First-principles data

According to r2SCAN meta-GGA, Au₅Ta in P6̄2m has a unit cell dimension a of 4.962 Å, a lattice parameter c of 4.875 Å, a D_calc of 18.62 g/cc, an average nearest-neighbor distance of 2.807 Å and a shortest interatomic distance of 2.750 Å.
According to r2SCAN meta-GGA, HfSi₄Ge₂C₇ in Cm (remark: doubtful) has a hole effective mass (harmonic mean over directions) of 0.836 m0.
At the DFT (PBEsol) level, a (100) slab of Ni₄Co₃Mo in I4/mmm (5.2 Å thick film) shows a near-Fermi-level density of states (DOS, window half-width ≈ 0.2 eV) of 1.464 states/eV per atom, an electron spin polarization in an energy window around EF of -45.82 % and a largest on-site spin moment of 1.873 μ_B.
According to PBEsol+D3(BJ), InMg₇ in P6̄m2 (remark: doubtful: it includes the strain energy of another functional's geometry) has a ΔHf of -0.04 eV per atom.
According to PET-OMat-S (machine-learned potential), a (112̄0) slab of Ga₃InAsSb₃ in R3m (10.8 Å thick film) has a surface energy σ of 0.35 J/m2.
According to HISS, TaKO₃ in Pm3̄m has a computed largest gap near EF of 4.315 eV and a computed gap between the highest occupied and lowest unoccupied levels of 4.315 eV. In the lab, TaKO3 (Pm-3m) shows a band gap of 3.5 eV (perovskite).
At the r2SCAN meta-GGA level, a (112̄0) slab of AlGaTa₄C₂ in P6̄m2 (4.6 Å thick film) shows a workfunction of 3.80 eV.
At the HSE03 level, a (010) slab of Al₄GaP₂Sb₃ in Cm (6.2 Å thick film) shows a computed VBM–CBM gap of 0.57 eV.
According to r2SCAN meta-GGA, a (100) slab of Ni₄Pt₄Co in I4/mmm (11.9 Å thick film) has a surface energy σ of 2.19 J/m2.
At the HSE06 hybrid DFT level, the Oᵢ[0] defect in Pd₆Sr₂BSi in C2/m (calculated in a cell of 30 atoms) shows a near-Fermi-level density of states (DOS, window half-width ≈ 0.4 eV) of 0.293 states/eV per atom.
According to PET-OMAD-S (machine-learned potential), the V_Te[0] defect in InNi₅Te in P4/mmm (28-atom host supercell, chemical potentials taken from the elemental phases) has a formation energy E_f of 3.56 eV.
According to HSE06 hybrid DFT, the N_O defect in RhKO₂ in R3̄m (doped with 25% nitrogen) has a computed largest gap near EF of 1.438 eV, a computed gap between the highest occupied and lowest unoccupied levels of 1.438 eV, a cell spin magnetic moment of 1 μ_B and a largest on-site spin moment of 0.397 μ_B.
At the mBEEF level, Mo substituting for Si in Mg2SiO4 in Cmc21 (1 in 6) shows a computed gap between the highest occupied and lowest unoccupied levels of 0.708 eV.
According to HSEsol, the V_Si[0] defect (site 6 of 11) in Ge₃Si₁₁C₂ in P1 (calculated in a cell of 32 atoms) has a near-Fermi-level density of states (DOS, window half-width ≈ 0.4 eV) of 0.109 states/eV per atom.
According to r2SCAN meta-GGA, a (110) slab of RuNbTa₂ in Fm3̄m (9.0 Å thick film) has a surface energy σ of 2.69 J/m2.
According to r2SCAN meta-GGA, a (101) slab of Pd₂Co₃Fe₅ in P4/mmm (10.8 Å thick film) has a net magnetization of 2.16 μ_B/atom.
At the PBEsol+D3(BJ) level, a 2D form of InBr₃ in C2/m (2 ML) shows an E_vac − E_CBM of 4.45 eV.
According to DFT (PBEsol), a neutral O interstitial in Rb2Ti6O13 in C2/m (42-atom cell, from the pure elements) has a formation energy E_f of 0.73 eV.
At the r2SCAN meta-GGA level, the Ga_Ag[0] defect in Ga₃AgBa in I4mm (25-atom host supercell, chemical potentials taken from the elemental phases) shows a formation energy E_f of -0.52 eV.
According to r2SCAN meta-GGA, Zr2MoRh in P4/mmm has a unit cell dimension a of 3.307 Å and a lattice parameter c of 6.609 Å.
At the r2SCAN meta-GGA level, a neutral F vacancy in YCuF6 in R-3 (32-atom cell) shows a cell spin magnetic moment of 7 μ_B and a largest on-site spin moment of 1.265 μ_B.
At the r2SCAN meta-GGA level, Hf substituting for Cd in CdSe in Fm-3m (12.5% Hf) shows a unit cell dimension a of 5.718 Å, an average nearest-neighbor distance at the 6-coordinate dopant site of 2.727 Å and a relative change in volume per atom of 1.728 %.
According to vdW-DF3-opt2, a (100) slab of orthorhombic MoB (4.7 Å thick film) has a near-Fermi-level density of states (DOS, window half-width ≈ 0.2 eV) of 0.727 states/eV per atom.
At the HSE06 hybrid DFT level, the N_S defect in a sheet of ZrS₂ (substituted fraction x = 1/24) (remark: doubtful) shows a workfunction of 7.03 eV.
At the r2SCAN meta-GGA level, AgCuCeK₂S₄ in Cm shows an excess enthalpy over a mechanical mixture of C2/m K₂CeCu₂S₄ and C2/m K₂CeAg₂S₄ of 13.35 meV atom⁻¹.
At the r2SCAN meta-GGA level, the (001) surface of MgIn2 in C2/c (6.9 Å film) shows a workfunction of 4.00 eV.
At the MACE-MPA-0 (machine-learned potential) level, BiZr₆Sb₂O₆ in Fmmm shows a volume of 16.0 Å3/atom.
According to DFT (PBEsol), TaTi2SiC4 in P3m1 has a volume of 12.5 Å3/atom.
According to optB88-vdW, the Li_W defect in WO₃ in P4̄2₁m (substituted fraction x = 1/8) (remark: doubtful: it includes the strain energy of another functional's geometry) has an energy of substitution of 8.12 eV.
According to DFT (PBEsol), the V_Ir[0] defect in IrMoZrHf in F4̄3m (32-atom host supercell, chemical potentials taken from the elemental phases) has a formation energy E_f of 3.98 eV.
According to HSE06 hybrid DFT, cubic perovskite MoBaO₃ in Pm3̄m has a near-Fermi-level density of states (DOS, window half-width ≈ 0.4 eV) of 0.299 states/eV per atom.
At the optB88-vdW level, the In_Bi defect (9-fold site) in Bi₄Ba₁₀O₃ in I4/mmm (substituted fraction x = 1/8) (remark: doubtful: it includes the strain energy of another functional's geometry) shows an energy of substitution of 1.31 eV.